First-principles data

When the (110) surface of SrZrPt2 (P4/mmm) (9.6 Å film) is calculated with rMS-RPBEl (remark: doubtful: it includes the strain energy of another functional's geometry), the γ_surf is 0.81 J/m^2.

We ran hybrid DFT (HSE06) on the (11-20) surface of YScSe2 (R3m) (5.7 Å film) and found that its work function φ is 3.06 eV.

When Ti3Ru (Immm, #71) is calculated with DFT (LDA), the theoretical energy gap is 0.00 eV.

We ran hybrid DFT (HSE06) on the (10-11) surface of Rh2Ni3 (R-3m) (8.9 Å film) (remark: doubtful: the run may have ended in a false, metastable or unconverged electronic or spin state) and found that its work function φ is 4.37 eV.